{"compound": "GdCoAl4Si2", "space_group": "P4/mmm", "method": "DFT (r2SCAN)", "Si–Si nearest-neighbor distance [angstrom]": 2.30, "first-neighbor distance r(Co–Al) [angstrom]": 2.41, "first-neighbor distance r(Gd–Si) [angstrom]": 3.10}
{"compound": "Zr3N", "space_group": "Cmme", "method": "DFT (r2SCAN)", "zirconium 4d occupation number per atom": 2.9, "band center ε_4d − E_F of occupied Zr states [eV]": -1.80, "nitrogen 2p occupation number per atom": 4.1, "band center ε_2p − E_F of occupied N states [eV]": -4.98}
{"compound": "Ga2In2Y3", "space_group": "C2/m", "method": "DFT (r2SCAN)", "zz component of the In electric-field-gradient tensor in its principal axis system [×10²¹ V/m²]": -7.69, "η of the EFG at In": 0.54, "abs(C_Q) for In [MHz]": 144, "max. NQR freq. (In) [MHz]": 23.4, "zz component of the Ga electric-field-gradient tensor in its principal axis system [×10²¹ V/m²]": 3.09, "η of the EFG at Ga": 0.41}
{"compound": "AgSb2Sr", "space_group": "P4/nmm", "method": "r2SCAN+rVV10", "worst-axis ρ_0λ [×10⁻¹⁶ Ω m²]": 37.4}
{"compound": "NaZn13", "space_group": "Fm-3c", "method": "DFT (r2SCAN)", "reflectance at 450 nm [%]": 72, "reflectance at 550 nm [%]": 70, "reflectance at 633 nm [%]": 72, "reflectance at 650 nm [%]": 73}
{"compound": "AgIn3Pt2Y3", "space_group": "P-62m", "method": "DFT (r2SCAN)", "worst-axis ρ_0λ [×10⁻¹⁶ Ω m²]": 31.3}
{"compound": "LaCo3Ni2", "space_group": "P6/mmm", "method": "DFT (r2SCAN)", "Co–Co nearest-neighbor distance [angstrom]": 2.45, "first-neighbor distance r(Co–Ni) [angstrom]": 2.50, "first-neighbor distance r(La–Ni) [angstrom]": 2.83}
{"compound": "O12Ru2ScSr6", "space_group": "C2/m", "method": "DFT (r2SCAN)", "zz component of the Sc electric-field-gradient tensor in its principal axis system [×10²¹ V/m²]": -2.14, "η of the EFG at Sc": 0.04, "abs(C_Q) for Sc [MHz]": 11.4, "max. NQR freq. (Sc) [MHz]": 2.44, "zz component of the Ru electric-field-gradient tensor in its principal axis system [×10²¹ V/m²]": 4.41, "η of the EFG at Ru": 0.81}
{"compound": "NaO6RuY2", "space_group": "P2_1/c", "method": "DFT (r2SCAN)", "yttrium 4d occupation number per atom": 1.1, "centre of gravity of the occupied Y 4d states with respect to the top of the valence band [eV]": -3.11, "ruthenium 4d occupation number per atom": 5.5, "centre of gravity of the occupied Ru 4d states with respect to the top of the valence band [eV]": -4.15, "oxygen 2p occupation number per atom": 4.9, "centre of gravity of the occupied O 2p states with respect to the top of the valence band [eV]": -2.58}
{"compound": "BiCa2Ge2", "space_group": "P4/mbm", "method": "r2SCAN+rVV10", "interband imaginary permittivity ε″ at 0.5 eV": 27, "interband imaginary permittivity ε″ at 0.75 eV": 16, "interband imaginary permittivity ε″ at 1 eV": 17, "interband imaginary permittivity ε″ at 1.25 eV": 22, "interband imaginary permittivity ε″ at 1.5 eV": 28, "interband imaginary permittivity ε″ at 2 eV": 25}
{"compound": "C2GeSnZr4", "space_group": "P-6m2", "method": "DFT (r2SCAN)", "perceptual lightness L*": 76, "CIELAB a* (+ red, − green)": 0.00, "colour coordinate b*": 0.00, "chroma C*": 0.00}
{"compound": "As5HfLa4", "space_group": "I4", "method": "r2SCAN+rVV10", "ħω_p [eV]": 2.74, "RMS Fermi velocity [×10⁵ m/s]": 5.82, "ρ·λ [×10⁻¹⁶ Ω m²]": 38.6, "minimum plasma energy ħω_p [eV]": 2.65, "maximum Drude plasma frequency [eV]": 2.92, "resistivity–mean free path product along the best axis [×10⁻¹⁶ Ω m²]": 34.2}
{"compound": "S4Sr2V", "space_group": "P2_1/m", "method": "r2SCAN+rVV10", "valence-band separation E_v1 − E_v2 within the VBM spin channel [eV]": 0.00}
{"compound": "Pd2RhTi", "space_group": "P4/mmm", "method": "DFT (r2SCAN)", "perceptual lightness L*": 86, "CIELAB a* (+ red, − green)": -4, "colour coordinate b*": 3, "chroma C*": 5}
{"compound": "Ag2CoSe8Sn3", "space_group": "R-3m", "method": "DFT (r2SCAN)", "Co spin moment magnitude (with SOC) [μB]": 1.25, "net spin magnetic moment including spin–orbit interaction [μB per formula unit]": 0.98}
{"compound": "NpO6Y2", "space_group": "P4_2/mnm", "method": "DFT (r2SCAN)", "electron effective mass in the ab plane [mₑ]": 7.7, "effective mass of electrons along the crystallographic c axis [mₑ]": 3.3}
{"compound": "AsSn3", "space_group": "Pmm2", "method": "r2SCAN+rVV10", "optical absorption per unit volume of a small spherical particle in water between 400 and 700 nm [μm²/μm³]": 8.9, "optical absorption per unit volume of a small spherical particle in water between 700 and 1350 nm [μm²/μm³]": 2.2}
{"compound": "AlLa2Si2", "space_group": "P4/mbm", "method": "DFT (r2SCAN)", "calculated E_gap [eV]": 0.0}
{"compound": "BaNa2O7U2", "space_group": "I4/mmm", "method": "r2SCAN+U", "U spin moment magnitude (with SOC) [μB]": 0.81}
{"compound": "Y2InSi2", "space_group": "P4/mbm", "method": "DFT (r2SCAN)", "zz component of the Si electric-field-gradient tensor in its principal axis system [×10²¹ V/m²]": -3.59, "η of the EFG at Si": 0.19}
{"compound": "In6Pd2Rh", "space_group": "P-3m1", "method": "DFT (r2SCAN)", "N_4d(E_F) of Rh in states/(eV·Rh atom)": 0.56, "N_4d(E_F) of Pd in states/(eV·Pd atom)": 0.18, "N_5s(E_F) of In in states/(eV·In atom)": 0.069, "N_5p(E_F) of In in states/(eV·In atom)": 0.38}
{"compound": "Hf2RuRh", "space_group": "Fm-3m", "system": "99Ru Mössbauer spectrum", "method": "DFT (r2SCAN)", "ruthenium isomer shift referenced to metallic ruthenium [mm/s]": 0.01, "quadrupole coupling eQV_zz at the Ru site [mm/s]": 0.00}
{"compound": "Ca4Ga5La", "space_group": "P4/mmm", "method": "DFT (r2SCAN)", "reflectance at 450 nm [%]": 55, "reflectance at 550 nm [%]": 63, "reflectance at 633 nm [%]": 66, "reflectance at 650 nm [%]": 67}
{"compound": "AgBaIn3", "space_group": "I4mm", "method": "DFT (r2SCAN)", "zz component of the Ba electric-field-gradient tensor in its principal axis system [×10²¹ V/m²]": 4.44, "η of the EFG at Ba": 0.00, "abs(C_Q) for Ba [MHz]": 25.3, "max. NQR freq. (Ba) [MHz]": 12.7, "zz component of the Ag electric-field-gradient tensor in its principal axis system [×10²¹ V/m²]": -2.27, "η of the EFG at Ag": 0.00}
{"compound": "Rh5TiZn2", "space_group": "I4/mmm", "method": "DFT (r2SCAN)", "interband imaginary permittivity ε″ at 3 eV": 23, "interband imaginary permittivity ε″ at 5 eV": 6.3}
{"compound": "ZrNi2P2", "space_group": "P-3m1", "method": "DFT (r2SCAN)", "ħω_p [eV]": 4.03, "RMS Fermi velocity [×10⁵ m/s]": 4.04, "ρ·λ [×10⁻¹⁶ Ω m²]": 14.2, "minimum plasma energy ħω_p [eV]": 3.84, "maximum Drude plasma frequency [eV]": 4.40, "resistivity–mean free path product along the best axis [×10⁻¹⁶ Ω m²]": 12.7}
{"compound": "CoFe4O8Zn", "space_group": "F-43m", "method": "r2SCAN+U shifted to the HSE06 gap", "n_∞": 2.19, "electronic part of the relative permittivity (ε_el)": 4.79, "refractive index at 589 nm": 2.30, "lowest photon energy with direct absorption coefficient α_dir ≥ 1 μm⁻¹ [eV]": 2.95, "calculated onset energy in excess of the band gap E_g [eV]": 1.07, "lowest photon energy with direct absorption coefficient α_dir ≥ 10 μm⁻¹ [eV]": 3.45}
{"compound": "EuP2Ru2", "space_group": "I4/mmm", "method": "DFT (r2SCAN)", "logarithmic volume derivative of the magnetic moment": 0.02, "bulk modulus under hydrostatic loading [GPa]": 68.5}
{"compound": "HfCr5P3", "space_group": "P21/m", "method": "DFT (r2SCAN)", "bulk modulus [GPa]": 121}
{"compound": "BiMoTi", "space_group": "Cmcm", "method": "r2SCAN+rVV10", "average Bader volume of Ti [Å^3]": 11.3, "average Bader volume of Mo [Å^3]": 19.2, "average Bader volume of Bi [Å^3]": 32.9}
{"compound": "TlErCr2O8", "space_group": "P-3m1", "method": "DFT (r2SCAN)", "remark": "4f levels left out", "E_hull [meV/atom]": 0.0, "crystal density [g/cm^3]": 4.71, "formation energy per atom including spin-orbit coupling [eV per atom]": -2.216}
{"compound": "O4Sn2Ti", "space_group": "P4_2/mbc", "method": "r2SCAN shifted to the HSE06 gap", "calculated onset energy in excess of the band gap E_g [eV]": 0.06, "lowest photon energy with direct absorption coefficient α_dir ≥ 10 μm⁻¹ [eV]": 2.90, "direct absorption coefficient at 589 nm [per μm]": 1.5, "ideal solar cell efficiency η (thickness L = 0.5 μm, direct absorption) [%]": 17.8}